formula & symmetry & measured & functional & remark & result \\
\hline
chalcopyrite MgSiP₂ & No. 122 & - & r2SCAN meta-GGA & - & net magnetization 0.0 μ_B/atom \\
monoclinic PbGaF₇ & No. 12 & - & r2SCAN+rVV10 & - & density 6.45 g/cm^3; ΔE vs. competing phases 24 meV/atom; cohesive energy 3.83 eV/atom \\
ZrMoO5 & C2/c & - & r2SCAN meta-GGA & - & modulus of rigidity (G) 29 GPa; Young modulus 69 GPa \\
cubic Ti₃WCo₂O & No. 227 & - & r2SCAN meta-GGA & - & density 8.57 g/cm^3; cohesive energy 5.87 eV/atom; N(EF) 0.563 per eV per atom \\
cubic Zn₄TeO₇ & No. 216 & - & r2SCAN meta-GGA & - & heat of formation -1.4 eV/atom \\
trigonal K₄MgAu₇ & No. 164 & - & r2SCAN meta-GGA & - & net magnetization 0.0 μ_B/atom \\
monoclinic Ge₃Se₅F₂ & No. 4 & - & HSE06+D3 & - & calculated Eg (direct) 2.47 eV; calculated band gap in the presence of spin-orbit coupling 2.29 eV; density 4.59 g/cm^3; ΔE vs. competing phases 24 meV/atom \\
orthorhombic Gd₃ZrO₅N & No. 36 & - & HSE06 hybrid DFT & the magnetic order is undecided & maximum on-site magnetic moment 6.87 μB; spontaneous magnetization 0.00 T; ferromagnetic stabilization energy relative to the lowest competing magnetic order -2 meV per magnetic atom \\
hexagonal BaInGe₄N₇ & No. 186 & - & r2SCAN meta-GGA & - & net magnetization 0.0 μ_B/atom \\
monoclinic Cs₂Ti₂O₅(110) surface & No. 12 & - & r2SCAN+U+rVV10 & - & specific surface energy 0.6 J/m² \\
tetragonal RhSn₂ & No. 140 & band gap 0 eV (C16, a metal, no gap) & r2SCAN meta-GGA & - & calculated band gap 0.0 eV \\
Sr3La8Al16Th5O48 & I-42m & - & r2SCAN meta-GGA & - & net magnetization 0.0 μ_B/atom \\
trigonal Mg₂CdS₃ & No. 156 & - & r2SCAN meta-GGA & - & density 3.85 g/cm^3; ΔE vs. competing phases 46 meV/atom; cohesive energy 3.56 eV/atom \\
La2IrO6 & P21/c & - & HSE06 hybrid DFT & - & calculated Eg (direct) 2.02 eV \\
monoclinic Li₁₁Mg₂Ga₅Al₆O₂₄ & No. 12 & - & r2SCAN meta-GGA & - & modulus of rigidity (G) 105 GPa; Young modulus 256 GPa \\
orthorhombic HoSeCl & No. 59 & - & rev-vdW-DF2 & 4f moments left out & net magnetization 0.0 μ_B/atom \\